DFT results

With PBE, we obtain for a NaW4P5(0001) slab [P6_3/mmc] a work function of 1.8 eV.
Calculations on the (110) surface of Sr2PdAu [Fm-3m] with r2SCAN yield a work function of 2.4 eV.
With r2SCAN, we obtain for a KPt2P2(11-1) slab [C2/m] a work function of 4.3 eV.
With r²SCAN+rVV10, we obtain for a La2ThC2(0001) slab [P-3m1] a work function of 3.5 eV.